First-principles data

PET-OMAD-S (machine-learned potential) predicts that AlIn3Ga4As6Sb2 (Pm) has a G_VRH of 28.33 GPa, a VRH-averaged elastic modulus E of 72.58 GPa, a Poisson's ratio νH in the Hill approximation of 0.281, a calculated Vickers hardness (empirical relation) of 4.278 GPa, a longitudinal sound velocity vl (polycrystalline) of 4.182 km s⁻¹ and a transverse acoustic velocity vT in polycrystalline form of 2.309 km s⁻¹. PET-MAD-S 1.6 (machine-learned potential) predicts that Cd₈Ge (No. 139) has a G_VRH of 3.77 GPa, a VRH-averaged elastic modulus E of 11.06 GPa, a C11 of 62.48 GPa, a C12 of 61.95 GPa, a C13 of 45.45 GPa and a C33 of 79.20 GPa. DFT-PBEsol predicts that ILaO₄Y₂ (No. 123) has a G_VRH of 21.31 GPa, a VRH-averaged elastic modulus E of 57.54 GPa, a C11 of 175.4 GPa, a C12 of 59.02 GPa and a C13 of 22.32 GPa. DFT-PBEsol predicts that Ba₂O₃V (No. 12) has a G_VRH of 54.33 GPa, a VRH-averaged elastic modulus E of 139.2 GPa, a frequency of the highest optical mode at Γ in the computed cell of 402.2 cm-1, a max. atomic spin moment ms of 2.072 Bohr magnetons, a Poisson's ratio νH in the Hill approximation of 0.281 and a longitudinal sound velocity vl (polycrystalline) of 5.175 km s⁻¹. PET-OMat-S (machine-learned potential) gives Sr3Al (P4/mmm) a G_VRH of 10.21 GPa, a VRH-averaged elastic modulus E of 25.38 GPa, a C11 of 30.64 GPa, a C12 of 10.31 GPa, a C13 of 11.53 GPa and a C33 of 21.79 GPa. SG4 gives Br₂CsH (No. 140) a G_VRH of 4.38 GPa, a VRH-averaged elastic modulus E of 11.23 GPa, a C11 of 14.03 GPa, a C12 of 7.75 GPa and a C13 of 5.28 GPa. MACE-MPA-0 (machine-learned potential) predicts that CdSe₂Te₂Zn₃ (No. 160) has a G_VRH of 19.09 GPa, a VRH-averaged elastic modulus E of 50.29 GPa, a C11 of 76.35 GPa, a C12 of 32.85 GPa, a C13 of 27.45 GPa and a C33 of 84.33 GPa. rVV10 gives C₆H₁₈B₃Cl₆N₃Ge₃ (No. 161) a G_VRH of 6.09 GPa, a VRH-averaged elastic modulus E of 15.81 GPa, a C11 of 26.21 GPa, a C12 of 10.74 GPa and a C13 of 7.65 GPa.